Simulation summary

NbN (P-6m2, no. 187), silver diffusion via vacancies, substituting for Nb, as a complex with a vacant Nb site
functional: RPBE on r2SCAN geometries
remark: not checked against measurements; activation energies built on it missed their lab check
migration barrier (within the (001) plane): 2.56 eV
upper bound on the migration barrier (in all three dimensions): 3.50 eV
top of the highest hop in which the guest moves (above the lowest guest-vacancy pair): 1.36 eV

Ir(100): cyclo[CH2CH2CH2CHCH]* → cyclo[CH2CH2CHCHCH]* + H*
functional: harmonic transition-state theory on rev-vdW-DF2
remark: this method missed its lab check on barriers
log10 of the forward rate constant in s⁻¹ (200 °C): 9.7
log10 of the forward rate constant in s⁻¹ (300 °C): 10.3
log10 of the forward rate constant in s⁻¹ (400 °C): 10.7
log10 of the backward rate constant in s⁻¹ (300 °C, per site at unit coverages): 5.5
log10 of the reaction probability per collision from the gas (300 °C): 0.0

gas-phase dissociative electron attachment e⁻ + ScCl3(NCMe) → ScCl2(NCMe) + Cl⁻, NCMe: acetonitrile
functional: CCSD(T)//ωB97X-D3(BJ)
remark: not checked against measurements
thermochemical threshold energy at 0 K: 1.64 eV

reaction AlH3(N(CH3)3)* → AlH3* + N(CH3)3* on Al/Sc-terminated Al3Sc(111) precovered with 3.4 N(CH3)2 per nm², periodic surface cell of 1.16 square nanometres
functional: harmonic transition-state theory on r2SCAN+rVV10//rev-vdW-DF2
remark: the same calculation in rev-vdW-DF2 missed its lab check on clean surfaces' barriers; the layer rearranges into a higher form than its reference, and a lower one may exist; only an estimate, as no saddle converged; may be too fast, as any rise to the separated fragments isn't counted
log10 of the reaction probability per collision from the gas (300 °C, if the layer doesn't block it): -3.7

hydroxylated monoclinic HfO2(-111), with 2.3 terminal OH and 2.3 bridging OH per nm², band of the Hf-O stretch of O bonded to Hf and Ta (mixed with the antisymmetric Hf-O stretch of O bonded to three Hf and Ta; one mode per cell) at the reacting site after the step O-H* + TaCl5 → O-TaCl4* + HCl, 1.3 nm² cell
functional: GGA-PBEsol
remark: not checked against measurements; the product may have lower forms
infrared intensity (per cell, field normal to the surface): 0.5 km/mol

5.8 HF nm⁻² on initially bare hexagonal La2O3(0001), in-plane supercell area: 1.20 nm2
functional: rev-vdW-DF2//r2SCAN+rVV10
remark: a rebuilt layer, which a real surface needn't reach
shift of the vacuum level from the unmodified surface (against the potential deep in the slab): -1.48 eV

uncovered (111) face of In2O3 in its bixbyite form, surface In atom (bonded to 5 O, and to N of the adsorbate; 1.2 Å below the adsorbate-free surface's top heavy atom) beside intact adsorbed pyridine, 0.56 nm⁻² coverage
functional: HSE06 ΔSCF on r2SCAN+rVV10 geometries
core-level In 3d5/2 binding-energy shift (relative to the substrate's own line): 0.23 eV

tetragonal GeO2, molybdenum on the germanium site, charge 0, spin 1, about D2h symmetry, nucleus: Ge with 6 O at 1.88 to 1.90 Å, 3.45 Å from the atom with the most spin, mean of 4 alike
functional: HSE
remark: the isotropic part lacks core polarization
principal ⁷³Ge hyperfine value (smallest in size): -4.74 MHz
principal ⁷³Ge hyperfine value (middle in size): -4.74 MHz
principal ⁷³Ge hyperfine value (largest in size): -5.30 MHz

sinoite (Si2N2O), chromium interstitial migration, path: the lowest for long-range travel along one line, charge +1
functional: GGA-PBEsol
remark: the supercell may bias an open shell's anisotropy; not checked against measurements
lowest principal value of the saddle's elastic dipole less the ground state's orientation average (positive if it expands the crystal): 3.2 eV
middle principal value of the saddle's elastic dipole less the ground state's orientation average (positive if it expands the crystal): 3.4 eV
highest principal value of the saddle's elastic dipole less the ground state's orientation average (positive if it expands the crystal): 8.7 eV

non-crystalline silicon oxycarbide containing 9 atom % C but no H (simulation cell Si42C10O64), reaction Si-C + HCl → Si-Cl + H-C of one molecule with one Si-C bond, at one 1.88 Å bond picked for a low product, with the attacked Si bonded to 3 O and 1 C, and the leaving C to 4 Si at angles of 108°, 110° and 128° to the bond, at the transition state
functional: r2SCAN+rVV10
remark: the glass is a bond-switching model; other bonds change too; the highest of 2 saddles
Bader charge of the attacked Si: 3.14 e
Bader charge of the leaving C: -2.47 e
Bader charge of the molecule's Cl: -0.55 e
Bader charge of the transferred H: 0.27 e

Cl-covered Si(111) at 1.3 Cl atoms/nm², starting from the clean (2×2) reconstruction with adatoms and rest atoms, in-plane supercell area: 1.53 nm2
functional: r2SCAN+rVV10
number of broken back bonds in the cell: 0

a-InGaZnO4 with 6.9 surface OH sites per nm², band of the bend of OH bonded to Ga and Mo (one mode per cell) at the reacting site before the step O-H* + O-MoO2Cl* → (O)2MoO2* + HCl (earlier: MoO2Cl2 binds at O-H and loses Cl as HCl), slab model with a cell area of 1.2 nm²
functional: rev-vdW-DF2
remark: not checked against measurements; one small patch, and a learned potential made the glass
infrared intensity (per cell, field normal to the surface): 1.9 km/mol

the reaction SiHCl3* → SiHCl2* + Cl* on Si-terminated tetragonal WSi2(112) precovered with 9.6 CO per nm², 1.24 nm² cell
functional: harmonic transition-state theory on optB88-vdW//rev-vdW-DF2
remark: the same calculation in rev-vdW-DF2 missed its lab check on clean surfaces' barriers; the surface itself rearranges; the layer rearranges into a lower form than its reference; the layer has a lower arrangement that the search missed; counts from the reactant's rearranged layer; the top may be too high, as its layer is in a higher form than the reactant's; the search may have missed a lower arrangement of the layer; may include a further rebuilding of the surface; the layer is metastable
log10 of the forward rate constant in s⁻¹ (200 °C): 0.6
log10 of the forward rate constant in s⁻¹ (300 °C): 2.6
log10 of the forward rate constant in s⁻¹ (400 °C): 4.0

polar Pca2₁ phase of Hf0.5Zr0.5O2 with 12.5 cat.% Ce, (111) layer under equibiaxial strain of -2%, one Hf14Zr14Ce4O64 special quasi-random cell, domain-wall-free polarization reversal through the tetragonal phase
functional: GGA-PBEsol
remark: not checked against measurements
switching barrier: 35.4 meV per formula unit
energy of the reversed state relative to the start, with the dopants left in place: 12.2 meV per formula unit
spontaneous polarization (half the charge switched along c): 51.5 μC/cm²

HF2⁻-induced splitting of WO2(OH)-OWO2OH (WO3 model cluster) at its W–O bond under aqueous conditions, 1 M etchant, 2 more waters treated explicitly, bond from the metal to the incoming group forms first
functional: r2SCAN-D4/SMD//B3LYP-D4
remark: this method missed its lab check; includes the metal's uptake of water; the metal may hold too few waters; forms with a further bridge, which can be much lower, were left out
Gibbs energy of the reactant complex relative to the separated reactants (25 °C): -54.5 kJ/mol
Gibbs energy of the first transition state relative to the separated reactants (W-F forms, 25 °C): -41.8 kJ/mol
Gibbs energy of the first intermediate relative to the separated reactants (with the bond whole and a new group other than water on the metal, 25 °C): -72.5 kJ/mol
Gibbs energy of the second transition state relative to the separated reactants (W-F forms and H transfer, 25 °C): -64.9 kJ/mol
Gibbs energy of the second intermediate relative to the separated reactants (with the bond whole and a new group other than water on the metal, 25 °C): -100.7 kJ/mol
Gibbs energy of the product complex relative to the separated reactants (25 °C): -76.9 kJ/mol

amorphous In-Ga-Zn oxide (In:Ga:Zn = 4:2:3), O atom (bonded to 1 In, 1 Ga and 1 Zn; 3.16 Å from the defect) at an O vacancy (charge 0; the missing O was bonded to 2 In and 2 Zn; nearest metals Zn at 1.8 Å, In at 1.9 Å, Zn at 2.1 Å, In at 2.4 Å and Ga at 3.4 Å)
functional: r²SCAN
remark: such values missed their lab check; a learned potential made the glass; the sign means little, as η is near 1
quadrupole coupling C_Q of ¹⁷O: 4.83 MHz
field-gradient asymmetry η: 0.92

amorphous InGaO_x (In/Ga = 1/5), O atom (neighbours Ga at 1.87 Å (which has 4 O), Ga at 1.91 Å (3 O), In at 2.20 Å (6 O); 1.95 Å from the defect) at an O vacancy holding one H (charge -1; as H on metal; the missing O was bonded to 3 Ga; nearest metals Ga at 1.6 Å, Ga at 1.8 Å, Ga at 2.5 Å, Ga at 3.4 Å and Ga at 3.6 Å)
functional: r2SCAN ΔSCF
remark: not checked against measurements; a learned potential made the glass; metals trap two of the electrons, and in HSE06 such forms are almost never as stable as charge +1; without the cell's charged background, about 0.2 eV higher per unit of positive charge
core-level O 1s binding-energy shift (relative to its element's mean in the defect-free film): -0.95 eV

the reaction CoCp(CO)2* → Co(cyclo[CCHCHCHCH])(CO)2* + H* on Co/Si-terminated CoSi(100) precovered with 20.5 Co per nm², 1.56 nm² cell
functional: optB88-vdW//rev-vdW-DF2
remark: the same calculation in rev-vdW-DF2 missed its lab check on clean surfaces' barriers; it binds differently on the clean surface
energy of the transition state less that on the clean surface, both relative to the gas: -0.44 eV

In-Ga-Zn oxide (amorphous, 1:3:6 metal atomic ratio), O atom (bonded to 1 Ga and 2 Zn; 3.71 Å from the defect) at interstitial H (charge -1; as a hydroxyl; nearest metals Zn at 2.3 Å, Zn at 2.5 Å, Ga at 2.6 Å, Ga at 2.6 Å and Zn at 2.7 Å)
functional: r²SCAN
remark: such values missed their lab check; a learned potential made the glass; it may ionize in a larger cell; metals trap two of the electrons, and in HSE06 such forms are almost never as stable as charge +1
quadrupole coupling C_Q of ¹⁷O: 5.11 MHz
field-gradient asymmetry η: 0.38

a Ge dangling bond (backed by two Si and one Ge) near the interface of SiO2 on relaxed Si0.5Ge0.5(001), 0.5 Å into the Si0.5Ge0.5 from interface 2, total charge 0, reaction: Ge• + HCl → Ge-Cl + H
functional: HISS
remark: one path at one site in one model; not checked against measurements
reaction energy from separated reactants to separated products: 1.20 eV

α-cristobalite SiO2(101) with 4.9 single silanols per nm², band of the bend of CH bonded to two C and Hf (the 5th highest in wavenumber of 5 such; 3 modes per cell) at the reacting site before the step O-Hf(C5H5)(OH)2* + H2O → O-Hf(OH)3* + CpH (earlier: HfCp(NMe2)3 binds at O-H and loses NMe2 as HNMe2, then H2O replaces the grafted group's NMe2 with OH, releasing HNMe2 (twice)), 1.6 nm² cell
functional: GGA-PBEsol
remark: such values missed their lab check in r2SCAN+rVV10
harmonic wavenumber (intensity-weighted mean): 790 cm-1

the reaction AlBrCl2* → AlCl2* + Br* on Al-terminated D023-ZrAl3(110)
functional: r2SCAN+rVV10//rev-vdW-DF2
remark: this method puts whole depositions too far uphill
reaction energy (each species adsorbed separately): -0.04 eV

C (Fd-3m), Be on C's site next to O on C's site, charge +1, spin 1/2, about Cs symmetry, nucleus: C with 3 C at 1.50 to 1.53 Å and 1 Be at 1.63 Å, 2.71 Å from the atom with the most spin, mean of 2 alike
functional: HSE
isotropic ¹³C hyperfine coupling a: 16.9 MHz
axial ¹³C hyperfine coupling b (A∥ = a + 2b): 8.37 MHz
net spin on the atom (in its Voronoi cell): 0.062 electrons
net s spin on the atom (in its PAW sphere): 0.004 electrons
net p spin on the atom (in its PAW sphere): 0.042 electrons

amorphous In-Zn oxide (In:Zn = 5:1), In atom (with a share of the trapped electrons; neighbours O at 2.14, 2.21, 2.22 and 2.32 Å; nearest metal In at 2.85 Å; 2.85 Å from the defect) at interstitial H (charge -1; as a hydroxyl; nearest metals Zn at 2.5 Å, In at 2.6 Å, In at 2.9 Å, In at 2.9 Å and In at 3.0 Å)
functional: HSE06 on r2SCAN geometries
remark: such values missed their lab check, which had only other elements; a learned potential made the glass; it may ionize in a larger cell; metals trap two of the electrons, and in HSE06 such forms are almost never as stable as charge +1
quadrupole coupling C_Q of ¹¹⁵In: -215 MHz
field-gradient asymmetry η: 0.55

ZrSi2 (Cmcm, no. 63), Ge in solid solution, element-rich limits at μi = μi(pure element) or where a vacancy formation energy reaches zero, other compounds neglected
functional: PBEsol on r2SCAN geometries
remark: not checked against measurements
equilibrium activation energy of diffusion as an interstitial, from its most stable site (Zr-rich): 5.45 eV
equilibrium activation energy of diffusion as an interstitial, from its most stable site (Si-rich): 4.31 eV

the aqueous cleavage of the In-O bond of In(OH)2(H2O)-OZn(OH)(H2O)2 (a cluster model of an oxide of In, Ga, Zn or Sn, such as IGZO or ITO) by F⁻, 3 further explicit waters, etchant at 1 mol/L, a path on which the metal first binds the new group
functional: ωB97M-V/SMD//B3LYP-D4
remark: this method missed its lab check; the metal has fewer neighbors than in many solids, so may react far more easily than its film; the metal may hold too few waters; ωB97M-V's barriers on metals are below measured ones; forms with a further bridge, which can be much lower, were left out
continuum solvation part of the Gibbs energy barrier at 25 °C: -4.6 kJ/mol
zero-point part of the Gibbs energy barrier at 25 °C: -3.9 kJ/mol
thermal enthalpy part of the Gibbs energy barrier at 25 °C: -2.7 kJ/mol
entropic (-TΔS) part of the Gibbs energy barrier at 25 °C: 5.5 kJ/mol

gas-phase proton-transfer reaction W(NH2)3Br2 + NH3 → W(NH2)4Br + HBr
functional: r2SCAN-D4//ωB97X-D3(BJ)
remark: the same calculation in ωB97M-V missed its lab check on activation energies; the saddle lies below the separated products; strong spin-orbit coupling is left out
activation enthalpy at 298 K (from separated reactants, doublet path): 27.9 kJ/mol

reaction CH3* → CH2* + H* on Si-terminated C54-TiSi2(111) precovered with 10.3 CH3 per nm², periodic surface cell of 1.36 square nanometres
functional: harmonic transition-state theory on r2SCAN+rVV10//rev-vdW-DF2
remark: the same calculation in rev-vdW-DF2 missed its lab check on clean surfaces' barriers; the surface itself rearranges; the layer rearranges into a lower form than its reference; the layer has a lower arrangement that the search missed; counts from the reactant's rearranged layer; may include a further rebuilding of the surface
log10 of the forward rate constant in s⁻¹ (200 °C): 3.8
log10 of the forward rate constant in s⁻¹ (300 °C): 5.4
log10 of the forward rate constant in s⁻¹ (400 °C): 6.6

CH3CH2I* → C2H5* + I* on EtCp-precovered Ru(0001) (1.9 EtCp/nm²), periodic surface cell of 1.59 square nanometres
functional: optB88-vdW//rev-vdW-DF2
remark: the same calculation in rev-vdW-DF2 missed its lab check on clean surfaces' barriers; any barrier to entering the layer is left out; further bonds break past the saddle
energy of the transition state relative to the gas-phase reactant: -1.12 eV

HF2⁻-induced splitting of Ge(OH)3-OGe(OH)3 (GeO2 model cluster) at its Ge–O bond under aqueous conditions, explicit solvation by 2 further H2O, 1 mol dm⁻³ etchant, by an associative mechanism
functional: LC-ωPBE-D3(BJ)/SMD//B3LYP-D4
remark: this method missed its lab check
Gibbs energy barrier at 25 °C (largest rise from the reactants or any minimum reached first): 20.0 kJ/mol
log10 of the Eyring rate per bond in s⁻¹ (25 °C, 1 mol/L of etchant): 9.3

clean Rh(111) single-crystal surface, ordered monolayer of the thiol C2H6S (R-SH → RS* + ½ H2, R = ethyl), grafting density 4.6 molecules/nm², 2 per simulation cell
functional: optB88-vdW on rev-vdW-DF2 geometries
remark: this kind of calculation missed its lab check; such changes were mostly too negative; noisy by about 0.05 eV
change in work function on coating: -1.72 eV

P at an interstitial site in the Σ3(111)[1-10] symmetric tilt grain boundary of bcc W, 30-site bicrystal (narrowest width 4.5 Å, GBs 14 Å apart) with one P per 0.17 nm² of GB, stretched normal to the GB plane at 0 K with the lateral cell vectors frozen
functional: r²SCAN
remark: not checked against measurements; less sure, as a step didn't converge; a rearranged structure's, as it gave way in part first, so it may depend much on the loading steps; usually a few % past an instability
ideal tensile strength (the highest normal stress): 30.7 GPa